First-principles data

r2SCAN meta-GGA gives platinum in Fm-3m a net magnetic moment of 0.00 μB per atom.
rev-vdW-DF2 predicts that AlSe in P63/mmc has a net magnetic moment of 0.00 μB per atom.
r²SCAN+rVV10 predicts that BaHgIn in Imm2 has a net magnetic moment of 0.00 μB per atom.
HSE06+D3 predicts that Bi2OSe2 in P4/nmm has a net magnetic moment of 0.00 μB per atom.
r2SCAN meta-GGA predicts that enargite-type copper selenophosphate has a net magnetic moment of 0.00 μB per atom.
r²SCAN+rVV10 gives TaRhGe in Pnma a net magnetic moment of 0.00 μB per atom.
r2SCAN meta-GGA gives AgHg2GaSe4 (silver mercury gallium selenide) in I-42m a net magnetic moment of 0.00 μB per atom.
r2SCAN meta-GGA gives SmCu2Si2 (samarium copper silicide) in I4/mmm (remark: 4f moments left out) a net magnetic moment of 0.00 μB per atom.
r2SCAN meta-GGA predicts that Li2ThCl6 (lithium thorium chloride) in P-31m has a net magnetic moment of 0.00 μB per atom.
DFT (PBEsol) predicts that La2Ru2Si2C in C2/m has a net magnetic moment of 0.00 μB per atom.
r2SCAN meta-GGA predicts that intermetallic Fe3Co4Ga in R-3m has a net magnetic moment of 1.88 μB per atom.
r2SCAN meta-GGA predicts that ordered MgSe0.8S0.2 in Immm has a net magnetic moment of 0.00 μB per atom.